Formula & Space group & Method & Result \\
\hline
Hf$_3$K$_2$OF$_{12}$ & R$\bar{3}$m & r2SCAN & average K Bader charge 0.92 e; average Hf Bader charge 2.90 e; average O Bader charge -1.31 e; average F Bader charge -0.77 e \\
RhRa$_4$I$_4$ & C2/m & r2SCAN+rVV10 & electronic DOS at the Fermi energy 0.27 per eV per atom \\
AlBi2BrSe4 & C2/m, #12 & r2SCAN+rVV10 & 6s-projected electron count per Bi site in the occupied bands 1.9; occupied Bi 6s band center relative to the valence band maximum -10.15 eV; 6p-projected electron count per Bi site in the occupied bands 2.3; 3p-projected electron count per Al site in the occupied bands 1.8; 4p-projected electron count per Se site in the occupied bands 4.5; occupied Se 4p band center relative to the valence band maximum -2.32 eV \\
Rh$_2$Ni$_6$W & C2/m & r2SCAN & maximum ρλ over the transport axes 13.2 ×10⁻¹⁶ Ω m²; transport spin polarisation 4 % \\